formula  space group  theory  bulk resistivity times mean free path along the axis where the product is largest [×10⁻¹⁶ Ω m²]
Au₆CuPt₂  C2/m  r2SCAN  12.3
Zn₄AgCu  P4/mmm  r2SCAN  10.8